A surface Ta atom (bonded to 5 N, and to Cl and Mo of the adsorbate; 0.5 Å below the adsorbate-free surface's top heavy atom; one of 2 alike) beside reacted MoOCl4 (split into Cl4Mo (on N and Ta) and O (on Ta)) on bare cubic TaN(100), distorted (coverage 0.65 per nm²) was studied in RPBE ΔSCF on r2SCAN+rVV10 geometries (remark: its lab check passed, but had no case like this; the thin slab distorts; the surface is metastable, as it has a lower form; the slab is probably too thin, so it may be 0.4 eV off; other products may be lower), where its Ta 4f7/2 core-level shift with respect to the substrate line equals 0.02 eV.